Q: What does r2SCAN give for Ba28In11 in Imm2?
A: The n(Ba 5p) per atom summed over filled states is 6.0, the normalized first moment of the occupied Ba 5p projected density of states about EF is -14.48 eV, the n(In 5s) per atom summed over filled states is 1.7, the normalized first moment of the occupied In 5s projected density of states about EF is -4.80 eV, the n(In 5p) per atom summed over filled states is 3.6 and the normalized first moment of the occupied In 5p projected density of states about EF is -0.74 eV.

Task: estimate the r2SCAN result for LiYOTe in P4/nmm.
Answer: n(Te 5p) per atom summed over filled states 5.0 and Te 5p-band center vs. VBM (occupied states) -1.89 eV

Task: estimate the r2SCAN result for ThAu2Si2 in I4/mmm.
Answer: n(Si 3p) per atom summed over filled states 3.0 and normalized first moment of the occupied Si 3p projected density of states about EF -4.44 eV

Q: What does r2SCAN give for TiRhAu in Cmcm?
A: The n(Ti 3d) per atom summed over filled states is 2.8, the normalized first moment of the occupied Ti 3d projected density of states about EF is -2.36 eV, the n(Rh 4d) per atom summed over filled states is 8.3, the normalized first moment of the occupied Rh 4d projected density of states about EF is -2.91 eV, the n(Au 5d) per atom summed over filled states is 9.6 and the normalized first moment of the occupied Au 5d projected density of states about EF is -5.23 eV.

Q: What does r2SCAN give for ScCo4Cu in F-43m?
A: The n(Sc 3d) per atom summed over filled states is 2.1, the normalized first moment of the occupied Sc 3d projected density of states about EF is -2.39 eV, the n(Co 3d) per atom summed over filled states is 7.8, the normalized first moment of the occupied Co 3d projected density of states about EF is -2.84 eV, the n(Cu 3d) per atom summed over filled states is 9.7 and the normalized first moment of the occupied Cu 3d projected density of states about EF is -2.82 eV.

Task: estimate the r2SCAN result for Ba6PdPtIn in P312.
Answer: n(In 5s) per atom summed over filled states 1.8, normalized first moment of the occupied In 5s projected density of states about EF -5.11 eV, n(In 5p) per atom summed over filled states 3.1 and normalized first moment of the occupied In 5p projected density of states about EF -0.86 eV

Q: What does r2SCAN give for BaRhF6 in R-3?
A: The n(Ba 5p) per atom summed over filled states is 6.0, the Ba 5p-band center vs. VBM (occupied states) is -10.30 eV, the n(Rh 4d) per atom summed over filled states is 6.6, the Rh 4d-band center vs. VBM (occupied states) is -3.28 eV, the n(F 2p) per atom summed over filled states is 5.6 and the F 2p-band center vs. VBM (occupied states) is -3.61 eV.

Q: What does r²SCAN+rVV10 give for RbCu2BrCl2 in P2_1/m?
A: The n(Cl 3p) per atom summed over filled states is 5.7 and the Cl 3p-band center vs. VBM (occupied states) is -3.61 eV.

Q: What does r2SCAN give for BaB4O6F2 in Cc?
A: The n(Ba 5p) per atom summed over filled states is 6.0, the Ba 5p-band center vs. VBM (occupied states) is -9.88 eV, the n(B 2p) per atom summed over filled states is 1.0, the B 2p-band center vs. VBM (occupied states) is -5.01 eV, the n(O 2p) per atom summed over filled states is 5.0 and the O 2p-band center vs. VBM (occupied states) is -2.89 eV.

Task: estimate the r²SCAN+rVV10 result for Y2ZnSb in Amm2.
Answer: n(Y 4d) per atom summed over filled states 2.3, normalized first moment of the occupied Y 4d projected density of states about EF -1.77 eV, n(Zn 3d) per atom summed over filled states 9.9, normalized first moment of the occupied Zn 3d projected density of states about EF -7.30 eV, n(Sb 5s) per atom summed over filled states 1.5 and normalized first moment of the occupied Sb 5s projected density of states about EF -10.14 eV

Task: estimate the r2SCAN result for Nd11Ni4In9 in Cmmm.
Answer: n(In 5p) per atom summed over filled states 2.2 and normalized first moment of the occupied In 5p projected density of states about EF -1.85 eV

Q: What does r2SCAN give for TiCoRhGe in F-43m?
A: The n(Ge 4s) per atom summed over filled states is 1.4, the normalized first moment of the occupied Ge 4s projected density of states about EF is -10.39 eV, the n(Ge 4p) per atom summed over filled states is 3.2 and the normalized first moment of the occupied Ge 4p projected density of states about EF is -4.66 eV.

Task: estimate the r²SCAN+rVV10 result for NaTlAc2Te4 in P2/m.
Answer: n(Te 5s) per atom summed over filled states 1.7, Te 5s-band center vs. VBM (occupied states) -10.21 eV, n(Te 5p) per atom summed over filled states 4.6 and Te 5p-band center vs. VBM (occupied states) -1.80 eV

Task: estimate the r2SCAN result for Ag4BiF8 in R-3m.
Answer: n(Ag 4d) per atom summed over filled states 9.8, normalized first moment of the occupied Ag 4d projected density of states about EF -1.94 eV, n(Bi 6s) per atom summed over filled states 1.9, normalized first moment of the occupied Bi 6s projected density of states about EF -8.73 eV, n(Bi 6p) per atom summed over filled states 1.0 and normalized first moment of the occupied Bi 6p projected density of states about EF -5.26 eV

Task: estimate the r²SCAN+rVV10 result for Fe2NbS3 in P2_1/m.
Answer: n(Fe 3d) per atom summed over filled states 6.6, normalized first moment of the occupied Fe 3d projected density of states about EF -3.01 eV, n(Nb 4d) per atom summed over filled states 4.2, normalized first moment of the occupied Nb 4d projected density of states about EF -3.67 eV, n(S 3p) per atom summed over filled states 4.6 and normalized first moment of the occupied S 3p projected density of states about EF -4.39 eV

Task: estimate the r2SCAN result for PdAlPaO6 in P312.
Answer: n(Pd 4d) per atom summed over filled states 7.8, Pd 4d-band center vs. VBM (occupied states) -3.65 eV, n(Al 3p) per atom summed over filled states 0.6, Al 3p-band center vs. VBM (occupied states) -4.09 eV, n(Pa 6d) per atom summed over filled states 1.5 and Pa 6d-band center vs. VBM (occupied states) -3.66 eV

Task: estimate the r2SCAN result for SrAu3Al2 in Pnma.
Answer: n(Au 5d) per atom summed over filled states 9.7, normalized first moment of the occupied Au 5d projected density of states about EF -5.21 eV, n(Al 3p) per atom summed over filled states 2.6 and normalized first moment of the occupied Al 3p projected density of states about EF -3.69 eV

Task: estimate the r2SCAN result for BaCu2Se3 in P21/m.
Answer: n(Ba 5p) per atom summed over filled states 6.0, normalized first moment of the occupied Ba 5p projected density of states about EF -13.14 eV, n(Cu 3d) per atom summed over filled states 9.6, normalized first moment of the occupied Cu 3d projected density of states about EF -2.65 eV, n(Se 4p) per atom summed over filled states 4.9 and normalized first moment of the occupied Se 4p projected density of states about EF -2.87 eV

Task: estimate the r2SCAN result for Cu5AgZn2 in Amm2.
Answer: n(Cu 3d) per atom summed over filled states 9.8, normalized first moment of the occupied Cu 3d projected density of states about EF -3.05 eV, n(Ag 4d) per atom summed over filled states 9.8, normalized first moment of the occupied Ag 4d projected density of states about EF -5.66 eV, n(Zn 3d) per atom summed over filled states 10 and normalized first moment of the occupied Zn 3d projected density of states about EF -7.67 eV

Task: estimate the r2SCAN result for La6Ge2C in P2_1/c.
Answer: n(La 5d) per atom summed over filled states 2.0, normalized first moment of the occupied La 5d projected density of states about EF -1.59 eV, n(La 4f) per atom summed over filled states 0.1, normalized first moment of the occupied La 4f projected density of states about EF -1.31 eV, n(Ge 4s) per atom summed over filled states 1.4 and normalized first moment of the occupied Ge 4s projected density of states about EF -7.84 eV

Task: estimate the r²SCAN+rVV10 result for CsTl2IF2 in P21/m.
Answer: n(I 5p) per atom summed over filled states 5.4, I 5p-band center vs. VBM (occupied states) -0.87 eV, n(F 2p) per atom summed over filled states 5.7 and F 2p-band center vs. VBM (occupied states) -2.87 eV

Q: What does r²SCAN+rVV10 give for C12H7BrCl2O3S in P-1?
A: The n(S 3p) per atom summed over filled states is 1.5, the S 3p-band center vs. VBM (occupied states) is -7.51 eV, the n(Br 4p) per atom summed over filled states is 5.0, the Br 4p-band center vs. VBM (occupied states) is -2.07 eV, the n(Cl 3p) per atom summed over filled states is 5.1 and the Cl 3p-band center vs. VBM (occupied states) is -2.91 eV.

Task: estimate the r2SCAN result for TaNiRuZn in F-43m.
Answer: n(Ta 5d) per atom summed over filled states 4.0, normalized first moment of the occupied Ta 5d projected density of states about EF -3.30 eV, n(Ni 3d) per atom summed over filled states 8.8, normalized first moment of the occupied Ni 3d projected density of states about EF -2.57 eV, n(Ru 4d) per atom summed over filled states 7.6 and normalized first moment of the occupied Ru 4d projected density of states about EF -2.89 eV

Task: estimate the r2SCAN result for YSbF8 in P2_1/m.
Answer: n(Y 4d) per atom summed over filled states 0.9, Y 4d-band center vs. VBM (occupied states) -2.36 eV, n(Sb 5s) per atom summed over filled states 0.6, Sb 5s-band center vs. VBM (occupied states) -7.96 eV, n(Sb 5p) per atom summed over filled states 0.8 and Sb 5p-band center vs. VBM (occupied states) -4.81 eV